formula; symmetry; case; method; remark; result; experimental value
BTaO4; F-43m, No. 216; -; HSE06+BSE; -; "lowest direct exciton binding energy 1.797 eV; lowest optically allowed excitonic transition energy 4.860 eV; refractive index at 589 nm including excitonic effects 1.730"; -
lithium niobate-type magnesium titanate; -; -; HSE06+BSE; -; "lowest direct exciton binding energy 0.911 eV; lowest optically allowed excitonic transition energy 4.463 eV; refractive index at 589 nm including excitonic effects 2.297"; MgTiO3 (geikielite (hexagonal), R-3): refractive index 2.19 (mean index)
CoSrO6Br; P312, No. 149; +1% uniaxial strain along [0001], other dimensions held; HSE06+BSE; -; "lowest direct exciton binding energy 1.069 eV; lowest optically allowed excitonic transition energy 2.136 eV"; -
K2MgH3F; Immm; at 6 GPa; HSE06+BSE; -; "lowest direct exciton binding energy 0.781 eV; lowest optically allowed excitonic transition energy 4.569 eV; refractive index at 589 nm including excitonic effects 1.880"; -
Rb4HCl3; Cmmm, No. 65; -; HSE06+BSE; -; "lowest direct exciton binding energy 1.502 eV; lowest optically allowed excitonic transition energy 3.414 eV; refractive index at 589 nm including excitonic effects 1.793"; -
Rb2P2SO5; Imm2, No. 44; -; HSE06+BSE; -; "lowest direct exciton binding energy 2.269 eV; refractive index at 589 nm including excitonic effects 1.689"; -
LaHgO6I; P312; -; HSE06+BSE; doubtful; "lowest direct exciton binding energy 0.730 eV; refractive index at 589 nm including excitonic effects 2.053"; -
AlAsO4; P21; -; HSE06+BSE; -; "lowest direct exciton binding energy 1.855 eV; refractive index at 589 nm including excitonic effects 1.587"; AlAsO4 (trigonal, P3121): refractive index 1.596 (at 589.6 nm)
Rb2AuH5; I4mm; +1.2% biaxial strain in the (001) plane; G0W0+BSE; -; "lowest direct exciton binding energy 1.446 eV; lowest optically allowed excitonic transition energy 3.056 eV"; -
zircon-type scandium vanadate; -; at 2 GPa; HSE06+BSE; -; "lowest direct exciton binding energy 0.490 eV; refractive index at 589 nm including excitonic effects 2.303"; -
Sr2P2O7 (strontium pyrophosphate); C2/m, No. 12; -; HSE06+BSE; -; "lowest direct exciton binding energy 0.964 eV; lowest optically allowed excitonic transition energy 6.029 eV; refractive index at 589 nm including excitonic effects 1.695"; -
NbLaCa2O6; R3, No. 146; +2% biaxial strain in the (0001) plane, other dimensions held; HSE06+BSE; doubtful; "lowest direct exciton binding energy 1.164 eV; lowest optically allowed excitonic transition energy 4.612 eV; refractive index at 589 nm including excitonic effects 2.135"; -
MgSO4 (magnesium sulfate); I-4, No. 82; +1% uniaxial strain along [001], other dimensions held; HSE06+BSE; -; "lowest direct exciton binding energy 2.030 eV; refractive index at 589 nm including excitonic effects 1.490"; unstrained MgSO4 (orthorhombic, Cmcm): refractive index 1.56 (at 589 nm, single value)
SnH4; C2/c; at 1 GPa; HSE06+BSE; -; "lowest direct exciton binding energy 0.804 eV; refractive index at 589 nm including excitonic effects 1.998"; -
Ba2AlTaO6; Fm-3m; at 2 GPa; HSE06+BSE; -; "lowest direct exciton binding energy 0.756 eV; refractive index at 589 nm including excitonic effects 2.203"; -
InCuC4N4; P-43m, No. 215; -; HSE06+BSE; -; "lowest direct exciton binding energy 1.757 eV; lowest optically allowed excitonic transition energy 3.078 eV; refractive index at 589 nm including excitonic effects 1.857"; -
Ca3N2 (calcium nitride); P-3m1, No. 164; -; HSE06+BSE; -; "lowest direct exciton binding energy 0.482 eV; refractive index at 589 nm including excitonic effects 2.857"; -
LaLuO3; Pnma; +2% uniaxial strain along [100]; HSE06+BSE; doubtful; "lowest direct exciton binding energy 0.534 eV; lowest optically allowed excitonic transition energy 5.717 eV; refractive index at 589 nm including excitonic effects 2.089"; -
Cs3H2F; P-3m1, No. 164; -; HSE06+BSE; -; "lowest direct exciton binding energy 0.862 eV; lowest optically allowed excitonic transition energy 3.083 eV; refractive index at 589 nm including excitonic effects 1.908"; -
AlLi2F5; P4/mmm, No. 123; -; HSE06+BSE; -; "lowest direct exciton binding energy 2.114 eV; lowest optically allowed excitonic transition energy 6.638 eV; refractive index at 589 nm including excitonic effects 1.415"; -
RbSbF6 (rubidium hexafluoroantimonate); Fm-3m, No. 225; -; HSE06+BSE; -; "lowest direct exciton binding energy 4.586 eV; lowest optically allowed excitonic transition energy 4.403 eV; refractive index at 589 nm including excitonic effects 1.350"; -
Li2SiTeO6; R3, No. 146; -; HSE06+BSE; -; "lowest direct exciton binding energy 1.393 eV; lowest optically allowed excitonic transition energy 4.385 eV; refractive index at 589 nm including excitonic effects 1.915"; -
HfCaSiO5; C2/c, No. 15; -; HSE06+BSE; -; "lowest direct exciton binding energy 1.020 eV; lowest optically allowed excitonic transition energy 5.758 eV; refractive index at 589 nm including excitonic effects 1.917"; -
α-cristobalite silica; -; -; HSE06+BSE; -; "lowest direct exciton binding energy 1.383 eV; refractive index at 589 nm including excitonic effects 1.524"; "refractive index 1.487 (low-cristobalite, at 589 nm, 298 K, synthetic, mean index, white light, immersion); SiO2 (α-quartz, P3121): exciton binding energy 0.6 eV (single crystal, approximate, absorption edge minus first exciton peak)"